DFT results

In experiments on unstrained CsI (CsCl type, Pm-3m), the shear modulus is 7.28 GPa (295 K, Hill average of measured single-crystal constants, ultrasonic pulse). In experiments on unstrained CsI (cubic, Pm-3m), the Young's modulus is 18 GPa (293 K, polycrystal average from single-crystal data). caesium iodide [Pm-3m] (in the TlI lattice) was studied in GGA-PBE, where its G_VRH equals 15.26 GPa, its Young's modulus E in the Hill approximation equals 39.55 GPa, its elastic modulus C11 equals 46.12 GPa, its elastic modulus C12 equals 25.30 GPa and its elastic modulus C44 equals 19.73 GPa.